Calculated properties

Sn3S2Se4 (space group P3m1) / rVV10 / compression modulus 35 GPa
Al5In (space group Pmmm) / DFT (PBEsol) / compression modulus 65 GPa
NaAgH3 (space group I4/mmm) / PET-OMat-S (machine-learned potential) / compression modulus 58 GPa
Ni2RhZr3 (space group P4/mmm) / SevenNet-l3i5 (machine-learned potential) / compression modulus 163 GPa
LiTiNO (space group Pmmn) / SevenNet-l3i5 (machine-learned potential) / compression modulus 135 GPa
GdTeSe2O (space group P4/nmm) / r2SCAN meta-GGA / compression modulus 67 GPa
Zn2Hg3STe4 (space group Cm) / Stillinger-Weber (force field) / compression modulus 51 GPa
Ta2SiP (space group P4mm) / DFT (PBEsol) / compression modulus 180 GPa